r2SCAN+rVV10 predicts that a neutral Al atom on Si's site in H/Si(001)-(2×1) surface (in-plane supercell area of 2.36 nm²) has a Hirshfeld charge of the Al atom (in the top atomic layer) of 0.16 e, a Hirshfeld charge of the Al atom (in the third atomic layer (between the dimer rows)) of 0.07 e, a Hirshfeld charge of the Al atom (in the third atomic layer (under a dimer row)) of 0.05 e, a Hirshfeld charge of the Al atom (in the fourth atomic layer (under a dimer row)) of 0.05 e, a Hirshfeld charge of the Al atom (in the sixth atomic layer) of 0.05 e and a Hirshfeld charge of the Al atom (in the top atomic layer, without that site's H) of 0.20 e.